Simulation summary

* Nb6CN2, (10-10)-oriented film, about 9 Å thick (on the ordered crystal's own axes), with Ta for the outermost Nb: DFT-r2SCAN computed band gap 0.00 eV
* In2PAs (Pca2_1), (110) facet, 10.3 Å film: DFT-PBEsol computed band gap 0.20 eV
* hexagonal GaS: rev-vdW-DF2 computed band gap 1.44 eV [experimental value: band gap = 2.53 eV]
* RuNbO4 (I41md), (110) surface, 9.6 Å film: DFT-r2SCAN computed band gap 0.00 eV
* LiPoO2Br (P2_1/m), (001) facet, 14.4 Å film: DFT-HSE06 computed band gap 2.85 eV
* Y4AlCl5 (C2/m), (010) facet, 5.6 Å film: HISS computed band gap 0.00 eV
* GaAlAsSb (Cm), (010) facet, 13.3 Å film: MS1 computed band gap 0.00 eV
* Pd4MgAl3 (Im-3m): DFT-HSE06 computed band gap 0.00 eV
* Cd4ZnSTe2Se2 (C2): DFT-HSE06 computed band gap 1.42 eV
* Zr5Te4 (I4/m), (101) facet, 3.6 Å film: DFT-r2SCAN computed band gap 0.00 eV
* Ag2Cu3 (P4/nmm), (110) facet, 8.1 Å film: DFT-HSE06 computed band gap 0.00 eV
* YRh2B2C (I4/mmm), (100) facet, 5.6 Å film: HISS+SOC computed band gap 0.00 eV
* LuAlSi (Cmcm): HISS+SOC computed band gap 0.00 eV
* CaMg2S3 (Immm), (010) facet, 10.8 Å film: HISS computed band gap 4.68 eV
* Al5S8 (F-43m): optB88-vdW computed band gap 0.00 eV
* Zr6GaBi2 (P-62m): HSE12s computed band gap 0.00 eV